Calculated properties

surface of monoclinic P21/c ZrO2 cut parallel to the (-111) plane, bare, lowest termination found | r²SCAN+rVV10 (remark: not checked against measurements) | surface energy 1.36 J/m²
(001) surface of rutile (P42/mnm) TiO2, with water at a chemical potential of -1.5 eV from a free molecule's energy at 0 K, lowest termination found | r²SCAN+rVV10 (remark: this method missed its lab check) | surface energy 1.61 J/m²
surface of monoclinic P21/c Hf0.5Zr0.5O2 cut parallel to the (011) plane, with water at a chemical potential of -1.0 eV from a free molecule's energy at 0 K, lowest termination found | r²SCAN+rVV10 (remark: this method missed its lab check) | surface energy 1.09 J/m²
the (210) surface of antipolar orthorhombic (Pbca) HfO2, long axis a, with water at a chemical potential of -1.5 eV from a free molecule's energy at 0 K, lowest termination found | r²SCAN+rVV10 (remark: not checked against measurements) | surface energy 2.06 J/m² | water coverage 0 H2O per nm²